{"formula": "monoclinic wolframite-type CuWO4", "sg": "P2/c", "case": "substitutional yttrium impurity at the tungsten site, 1 in 4", "xc": "r2SCAN", "remark": "not the ground state; doubtful: two programs disagree under PBEsol", "substitution energy [eV]": 1.25}
{"formula": "CaMg6Y", "sg": "P4/mmm", "case": "substitutional lithium impurity at the magnesium site (site 1 of 2), 1 in 24", "xc": "MS0", "remark": "doubtful: it includes the strain energy of another functional's geometry", "substitution energy [eV]": 0.17}
{"formula": "Pd4Ag5", "sg": "C2/m", "case": "substitutional indium impurity at the palladium site (next to 8 Ag and 4 Pd), 1 in 16", "xc": "PET-OMat-S (machine-learned potential)", "substitution energy [eV]": -0.91}
{"formula": "FeCu3O6", "sg": "Cmmm", "case": "substitutional nitrogen impurity at the oxygen site (4-fold site), 1 in 18", "xc": "r2SCAN+rVV10", "remark": "not the ground state; doubtful", "substitution energy [eV]": 3.15}
{"formula": "Ta2O5", "sg": "Cmmm", "case": "substitutional niobium impurity at the tantalum site, 1 in 8", "xc": "PET-OMat-S (machine-learned potential)", "substitution energy [eV]": 1.18}
{"formula": "ZrS3", "sg": "P2_1/m", "case": "substitutional carbon impurity at the sulfur site (site 1 of 3), 1 in 24", "xc": "r2SCAN+rVV10", "substitution energy [eV]": 4.24}
{"formula": "Sr5BiAs2", "sg": "Fmmm", "case": "substitutional silicon impurity at the arsenic site, 1 in 8", "xc": "r2SCAN+rVV10", "remark": "doubtful: it includes the strain energy of another functional's geometry", "substitution energy [eV]": 2.36}
{"formula": "RhTaO4", "sg": "P2/c", "case": "substitutional manganese impurity at the rhodium site, 1 in 4", "xc": "PBEsol", "substitution energy [eV]": -2.24}
{"formula": "RuO2", "sg": "P4_2/mnm", "case": "substitutional selenium impurity at the oxygen site, 1 in 16", "xc": "r2SCAN", "substitution energy [eV]": 4.01}
{"formula": "CaBi2O4", "sg": "C2/m", "case": "Mg substituting for Bi, 1 in 8", "xc": "HSE06", "remark": "doubtful: it includes the strain energy of another functional's geometry", "substitution energy [eV]": -0.59}
{"formula": "Nb3Cu2", "sg": "I4/mmm", "case": "substitutional vanadium impurity at the niobium site (next to 2 Cu and 12 Nb), 1 in 15", "xc": "rMS-RPBEl", "remark": "doubtful: it includes the strain energy of another functional's geometry", "substitution energy [eV]": -0.02}
{"formula": "Sn6Ge5Si", "sg": "P3m1", "case": "substitutional gallium impurity at the tin site (site 4 of 6), 1 in 24", "xc": "BEEF-vdW", "remark": "doubtful: it includes the strain energy of another functional's geometry", "substitution energy [eV]": -0.29}
{"formula": "Cr3Si-type Nb3Si", "case": "substitutional arsenic impurity at the silicon site, 1 in 8", "xc": "SG4", "remark": "doubtful: it includes the strain energy of another functional's geometry", "substitution energy [eV]": 0.02}
{"formula": "AlICl6", "sg": "P2_1", "case": "substitutional tellurium impurity at the iodine site, 1 in 6", "xc": "PET-OMat-S (machine-learned potential)", "remark": "doubtful: it includes the strain energy of another functional's geometry", "substitution energy [eV]": -0.87}
{"formula": "BaCu6SeTe6", "sg": "P2", "case": "substitutional antimony impurity at the tellurium site (site 2 of 4), 1 in 12", "xc": "SevenNet-0+D3(BJ) (machine-learned potential)", "substitution energy [eV]": 0.41}
{"formula": "TaRu2In", "sg": "P4/mmm", "case": "substitutional lead impurity at the indium site, 1 in 8", "xc": "r2SCAN", "substitution energy [eV]": 1.85}